Computed values

Formula & Case & Theory & Remark & Result \\
\hline
the reactant complex of the gas-phase ligand exchange AlH(C2H5)2 + BH3 → AlH2(C2H5) + BH2CH2CH3 & singlet & PW6B95-D3(BJ)//ωB97X-D3(BJ) & not checked against measurements & enthalpy at 298 K with respect to the infinitely separated reactants -184.5 kJ/mol \\
loss of one H atom from adsorbed CH$_{3}$CH$_{2}$I to the Mo(110) surface, leaving CH$_{2}$CH$_{2}$I* and H*, at an iodine precoverage of 5.3 atoms per nm² & 1.12 nm² cell & harmonic transition-state theory on rev-vdW-DF2 & this method missed its lab check on clean surfaces' barriers; the barrier may be too high, as the path starts above the reactants' lowest state; the saddle is mainly another motion than the bond's breaking; further bonds break past the saddle & log10(k$_{f}$/s⁻¹) at 200 °C 7.8; log10(k$_{f}$/s⁻¹) at 300 °C 8.6; log10(k$_{f}$/s⁻¹) at 400 °C 9.2 \\